DFT results

InNiSr (Pnma) by r2SCAN → reflectance at a wavelength of 450 nm 53 %, reflectance at a wavelength of 550 nm 57 %, reflectance at a wavelength of 633 nm 54 %, reflectance at a wavelength of 650 nm 55 %
ScZrSn (P4/nmm) by r2SCAN → reflectance at a wavelength of 450 nm 47 %, reflectance at a wavelength of 550 nm 56 %, reflectance at a wavelength of 633 nm 54 %, reflectance at a wavelength of 650 nm 54 %